DFT results

formula, system, functional, remark, "energy of the initial state relative to the neutral dangling bond alone, H2 in the gas and an electron at the conduction edge of Si0.5Ge0.5 [eV]", "energy of the transition state relative to the neutral dangling bond alone, H2 in the gas and an electron at the conduction edge of Si0.5Ge0.5 [eV]"
SiO2 on Si0.5Ge0.5(001) strained to Si, "Si dangling bond (backed by two Si and one Ge, a centre of the Pb family) near the interface, 0.9 Å into the Si0.5Ge0.5 from interface 1, total charge -1, reaction: Si-H + H in a bond of the channel → bare Si + H2", DFT-HSE06, one path at one site in one model; the bonds that change differ from those named; this method missed its lab check, -0.33, 0.59